DFT results

formula; space group; system; theory; remark; result
LiAlS₂ (lithium aluminum disulfide); #122; -; DFT (r2SCAN); -; formation enthalpy -1.48 eV/atom
PdSb₂Sm; #129; -; DFT (r2SCAN); 4f levels left out; calculated band gap E_g 0.00 eV
Mg₃Sn; #221; -; DFT (r2SCAN); -; formation enthalpy -0.14 eV/atom
Sc4Os3Ga5; Amm2; -; DFT (r2SCAN); -; calculated band gap E_g 0.00 eV
CNV₂; #166; -; DFT (r2SCAN); -; "crystal density 6.00 g cm⁻³; E_compound − E_competing phases 114 meV per atom; cohesive energy 6.30 eV/atom; electronic density of states at the Fermi level N(E_F) 0.44 per eV per atom"
K3Au3Sb2; R-3m; -; hybrid DFT (HSE06); -; calculated band gap E_g 1.47 eV
BPW₂; #38; nonmagnetic calculation; DFT (PBE); -; "crystal density 13.53 g cm⁻³; cohesive energy 6.94 eV/atom; electronic density of states at the Fermi level N(E_F) 0.44 per eV per atom"
CoWF6; R-3; transition: Curie; r2SCAN+U fit to orders; -; mean-field Curie temperature from energy mapping 114 K
KO₈P₂Ta; #12; -; DFT (r2SCAN); -; formation enthalpy -2.67 eV/atom
Sn(SCN)2; P-1; -; r2SCAN+rVV10; -; net magnetization 0.00 μB per atom
InPtRh; #62; -; DFT (PBE); -; V/N 16.6 Å³/atom
F₁₃Fe₄; #166; -; r2SCAN+U; -; formation enthalpy -2.45 eV/atom
C₅NbNi₂Sc₂; #139; -; DFT (r2SCAN); -; "crystal density 5.81 g cm⁻³; E_compound − E_competing phases 18 meV per atom; cohesive energy 6.61 eV/atom; electronic density of states at the Fermi level N(E_F) 0.31 per eV per atom"
Co₂O₂(SO₄)·2H₂O; #82; compare: mixture; LDA against the same mixture; -; E(compound) − E(competing-phase mixture) in DFT-LDA 9 meV per atom
GaHgLa; #194; -; DFT (PBEsol); -; V/N 24.4 Å³/atom
NaF3; R-3m; -; DFT (PBE); -; "crystal density 2.03 g cm⁻³; E_compound − E_competing phases 14 meV per atom; cohesive energy 2.54 eV/atom"
Ag₅La₆Mg₇; #189; -; DFT (r2SCAN); -; "crystal density 5.31 g cm⁻³; E_compound − E_competing phases 18 meV per atom; cohesive energy 3.00 eV/atom; electronic density of states at the Fermi level N(E_F) 1.00 per eV per atom"
Al₃Co₃FePt; #166; -; DFT (r2SCAN); -; "crystal density 8.59 g cm⁻³; E_compound − E_competing phases 56 meV per atom; cohesive energy 4.96 eV/atom; electronic density of states at the Fermi level N(E_F) 0.19 per eV per atom"
Cl₅O₂S₂; #146; -; r2SCAN+D4; -; calculated band gap E_g 2.70 eV
HgNa₄Sb₂; #166; -; r2SCAN+rVV10; -; V/N 33.0 Å³/atom
Mn₂NiO₆Sb; #1; -; r2SCAN+U; -; net magnetization 0.70 μB per atom
AuBaFTe; #11; -; r2SCAN+rVV10; -; V/N 24.0 Å³/atom
AsC₂Y₂; #12; -; DFT (r2SCAN); -; "crystal density 5.04 g cm⁻³; electronic density of states at the Fermi level N(E_F) 0.261 per eV per atom"
CuInP2Se6; P31c; -; hybrid DFT (HSE06); -; calculated minimum direct band gap 1.65 eV